First-principles data

Formula & Symmetry & Method & Remark & Mixing energy relative to Sr$_{4}$Bi$_{2}$O and Sr$_{4}$Sb$_{2}$O in the I4/mmm structure [meV/atom] \\
\hline
Sr$_{4}$BiSbO & Cmcm & MS-PBEl & doubtful: it includes the strain energy of another functional's geometry & 0.665 \\
Sr$_{8}$Bi$_{3}$SbO$_{2}$ & Amm2 & r2SCAN+D4 & doubtful: it includes the strain energy of another functional's geometry & -0.984 \\